Within r²SCAN, ZrO<sub>2</sub> with a crystalline HfMoC<sub>2</sub> metal gate, interfacial oxygen 7 nm⁻² (remark: a learned potential made the glass; this method failed its lab check) is found to have an effective work function of 3.898 eV.
crystalline Ta3Mo on amorphous HfO2 with 4.5 O/nm² between them was studied in r²SCAN (remark: a learned potential made the glass; this method failed its lab check), where its effective work function equals 3.961 eV.
Al<sub>2</sub>O<sub>3</sub> with a Mn<sub>3</sub>Al metal gate was studied in r²SCAN (remark: a learned potential made the glass; this method failed a lab check: effective work function on HfO₂), where its effective work function equals 3.901 eV.
Within r²SCAN, crystalline Ir3Zn on amorphous Al2O3 with 7 O/nm² between them (remark: a learned potential made the glass; this method failed its lab check) is found to have an effective work function of 6.083 eV.
Within r²SCAN, SiO<sub>2</sub> with a HfNi metal gate (remark: a learned potential made the glass) is found to have an effective work function of 3.758 eV and a work function of the parted electrode of 3.691 eV.
HfO<sub>2</sub> with a Mg<sub>3</sub>Nb metal gate was studied in r²SCAN (remark: a learned potential made the glass; this method failed a lab check: effective work function on HfO₂), where its effective work function equals 3.295 eV.
Within r²SCAN, HfSiO<sub>4</sub> with a NiTi metal gate (remark: a learned potential made the glass; this method failed a lab check: effective work function on HfO₂) is found to have an effective work function of 3.963 eV.
Al<sub>2</sub>O<sub>3</sub> with a SnTi metal gate was studied in r²SCAN (remark: a learned potential made the glass; this method failed a lab check: effective work function on HfO₂), where its effective work function equals 4.101 eV.
Al<sub>2</sub>O<sub>3</sub> with an AgNb metal gate was studied in r²SCAN (remark: a learned potential made the glass; this method failed a lab check: effective work function on HfO₂), where its effective work function equals 4.036 eV.
Al<sub>2</sub>O<sub>3</sub> with a crystalline Zr<sub>3</sub>TaC<sub>4</sub> metal gate was studied in r²SCAN (remark: a learned potential made the glass; this method failed its lab check), where its effective work function equals 3.974 eV.
HfO<sub>2</sub> with a crystalline MoC metal gate was studied in r²SCAN (remark: a learned potential made the glass; this method failed its lab check), where its effective work function equals 4.300 eV.
Within r²SCAN, HfO<sub>2</sub> with a largely disordered CdRh metal gate, interfacial oxygen 7 nm⁻² (remark: a learned potential made the glass; this method failed its lab check) is found to have an effective work function of 5.710 eV.
Within r²SCAN, ZrO<sub>2</sub> with a crystalline Pd<sub>3</sub>Al metal gate, interfacial oxygen 7 nm⁻² (remark: a learned potential made the glass; this method failed its lab check) is found to have an effective work function of 5.442 eV.
HfO<sub>2</sub> with a W<sub>3</sub>Sc metal gate was studied in r²SCAN (remark: a learned potential made the glass; this method failed a lab check: effective work function on HfO₂), where its effective work function equals 3.564 eV.
ZrO<sub>2</sub> with a crystalline Ti<sub>3</sub>Ru metal gate was studied in r²SCAN (remark: a learned potential made the glass; this method failed its lab check), where its effective work function equals 3.526 eV.
Within r²SCAN, ZrO<sub>2</sub> with a WSi<sub>3</sub> metal gate (remark: a learned potential made the glass; this method failed a lab check: effective work function on HfO₂) is found to have an effective work function of 3.937 eV.